Formula  Space group  System  Theory  Workfunction [eV]
PdPTe(010) surface  Cm  9.1 Å film  DFT (PBEsol)  4.8
ordered NiGe0.5Si0.5(010) surface  Pmc2_1  5.7 Å film  DFT (PBE)  4.4